DFT results

compound  case  functional  remark  thermodynamic threshold energy at 0 K [eV]
gas-phase ion-pair dissociation e⁻ + H$_{2}$S → SH⁺ + H⁻ + e⁻  -  CCSD(T)//ωB97X-D3(BJ)  not checked against measurements  13.47
dissociative electron attachment to gas-phase Ga(O$_{2}$CH) giving O$_{2}$CH⁻ and Ga  -  r²SCAN-D4//ωB97X-D3(BJ)  not checked against measurements  1.33
dissociative electron attachment to gas-phase Cu(O$_{2}$CH)$_{2}$ yielding rearranged Cu(O$_{2}$CH)⁻ and O$_{2}$CH  -  ωB97M-V//ωB97X-D3(BJ)  not checked against measurements  2.40
gas-phase dissociative electron attachment e⁻ + SiF2(NEtMe) → SiF2⁻ + NEtMe  -  r²SCAN-D4//ωB97X-D3(BJ)  not checked against measurements  1.64
ionizing electron collision that splits a free GeF molecule to give F + Ge⁺ + 2e  -  B2GP-PLYP-D3(BJ)//ωB97X-D3(BJ)  not checked against measurements  12.98
the gas-phase dissociative ionization e⁻ + Zn(acac) → Zn + acac⁺ (rearranged) + 2 e⁻  acac: acetylacetonato  PBE0-D3(BJ)//ωB97X-D3(BJ)  not checked against measurements  10.08
PH⁻ + F dissociation channel of electron attachment to an isolated PHF molecule  -  ωB97M-V//ωB97X-D3(BJ)  not checked against measurements  3.75
gas-phase dissociative ionization e⁻ + MoO2Cl2(OMe2) → MoO2Cl2⁺ + Me2O + 2 e⁻  -  PBE0-D3(BJ)//ωB97X-D3(BJ)  not checked against measurements  11.89
BH$_{2}$(NH$_{3}$) + H⁻ channel of DEA to gaseous BH$_{3}$(NH$_{3}$)  -  B2GP-PLYP-D3(BJ)//ωB97X-D3(BJ)  not checked against measurements  3.75
gas-phase dissociative electron attachment e⁻ + BH(OEt) → B(OEt)⁻ (as loosely held pieces) + H  -  PBE0-D3(BJ)//ωB97X-D3(BJ)  not checked against measurements  1.67
gas-phase dissociative electron attachment e⁻ + PPhCl2 → PPhCl + Cl⁻  -  B2GP-PLYP-D3(BJ)//ωB97X-D3(BJ)  not checked against measurements  -0.22
appearance of Cl⁺ from gaseous CHClBr under electron impact (co-products: CHBr + 2 e⁻)  -  r²SCAN-D4//ωB97X-D3(BJ)  not checked against measurements; a ground state's spin is unsure  16.82
gas-phase dissociative ionization e⁻ + In(OEt) → In + OEt⁺ (rearranged) + 2 e⁻  -  CCSD(T)//ωB97X-D3(BJ)  not checked against measurements  9.78
fragmentation of gaseous SiCl$_{2}$(OH)$_{2}$ into SiCl$_{2}$(OH) and OH⁻ upon electron capture  -  r²SCAN-D4//ωB97X-D3(BJ)  not checked against measurements  3.79
the gas-phase dissociative electron attachment e⁻ + AlMe(NH2) → AlMe + NH2⁻  -  r²SCAN-D4//ωB97X-D3(BJ)  not checked against measurements  2.61
gas-phase ion-pair formation e⁻ + tBu-dad → (CH3)3CNCH⁺ + (CH3)3CNCH⁻ + e⁻  parent molecule: 1,4-di-tert-butyl-1,4-diazabutadiene  ωB97M-V//ωB97X-D3(BJ)  not checked against measurements  9.08
CBr⁺ + O + 2e⁻ channel in electron ionization of gaseous COBr  -  ωB97M-V//ωB97X-D3(BJ)  not checked against measurements  16.34
the gas-phase dissociative electron attachment e⁻ + TeF6 → TeF5⁻ + F  -  B2GP-PLYP-D3(BJ)//ωB97X-D3(BJ)  not checked against measurements  -1.07
the gas-phase dissociative electron attachment e⁻ + WO2F → WO2⁻ + F  -  PBE0-D3(BJ)//ωB97X-D3(BJ)  not checked against measurements  4.10
the gas-phase dissociative ionization e⁻ + HNiPr2 → (CH3)2CHNHCH(CH2)CH3 + H⁺ + 2 e⁻  parent molecule: diisopropylamine  PBE0-D3(BJ)//ωB97X-D3(BJ)  -  17.79
gas-phase dissociative ionization e⁻ + Zr(NEtMe)4 → Zr(NEtMe)3 + NEtMe⁺ (rearranged) + 2 e⁻  -  B2GP-PLYP-D3(BJ)//ωB97X-D3(BJ)  not checked against measurements  9.11
ionizing electron–ZrCl(OH)$_{2}$ collision in the gas phase that yields the ZrCl(OH) cation, a neutral OH fragment and 2 free electrons  -  ωB97M-V//ωB97X-D3(BJ)  not checked against measurements  12.35
the gas-phase dissociative ionization e⁻ + Sn(OH)2 → Sn(OH)⁺ + OH + 2 e⁻  -  CCSD(T)//ωB97X-D3(BJ)  not checked against measurements  10.86
fragmentation of gaseous Rh(NH$_{2}$)$_{3}$ into Rh(NH$_{2}$)$_{2}$ and NH$_{2}$⁻ upon electron capture  -  ωB97M-V//ωB97X-D3(BJ)  not checked against measurements  2.03
ZnBr⁻ + I dissociation channel of electron attachment to an isolated ZnBrI molecule  -  ωB97M-V//ωB97X-D3(BJ)  not checked against measurements  0.93
the gas-phase dissociative ionization e⁻ + HfPhCl3 → HfCl3 + Ph⁺ + 2 e⁻  -  B2GP-PLYP-D3(BJ)//ωB97X-D3(BJ)  not checked against measurements  12.15
dissociative electron attachment to gas-phase Pd(OAc)$_{2}$ yielding rearranged Pd(OAc)⁻ and OAc  -  PBE0-D3(BJ)//ωB97X-D3(BJ)  not checked against measurements  2.02
the gas-phase dissociative electron attachment e⁻ + AlMe2Br → AlMeBr⁻ + CH3  -  PBE0-D3(BJ)//ωB97X-D3(BJ)  not checked against measurements  1.84
the gas-phase dissociative electron attachment e⁻ + SeI → Se⁻ + I  -  CCSD(T)//ωB97X-D3(BJ)  not checked against measurements  -0.07
the gas-phase dissociative ionization e⁻ + MoOCl(OH) → MoOCl + OH⁺ + 2 e⁻  -  CCSD(T)//ωB97X-D3(BJ)  not checked against measurements; some of this molecule's thresholds have a large triples correction  17.47
appearance of H⁺ from gaseous ReO$_{3}$H under electron impact (co-products: ReO$_{3}$ + 2 e⁻)  -  CCSD(T)//ωB97X-D3(BJ)  not checked against measurements; some of this molecule's thresholds have a large triples correction  17.07
the gas-phase dissociative electron attachment e⁻ + LaCl2(NCO) → LaCl2 + NCO⁻  -  PBE0-D3(BJ)//ωB97X-D3(BJ)  not checked against measurements  1.75